Calculated properties

Mg2Sn2GeO8 in No. 12, point defect Sb_Sn, 1 of 4 replaced
functional: r2SCAN
remark: doubtful: two programs disagree under PBEsol
substitution energy: 2.24 eV